When an In atom (bonded to 5 O; to 7 O without the defect; 2.49 Å from the defect) at an O vacancy with one H 3.4 Å away (charge -1; as H on metal; the missing O was bonded to 3 In and 1 Zn; the metals nearest to the vacant site are In at 1.7 Å, In at 2.0 Å, In at 2.4 Å, In at 2.5 Å and Zn at 3.7 Å) in amorphous indium zinc oxide with an atomic In:Zn ratio of 5:1 is calculated with HSE06 on r²SCAN geometries (remark: such values missed their lab check, which had only other elements; a learned potential made the glass; the structure isn't a minimum in HSE06; it may ionize in a larger cell; metals trap two of the electrons, and in HSE06 such forms are almost never as stable as charge +1), the QCC C_Q for In-115 is -240 MHz.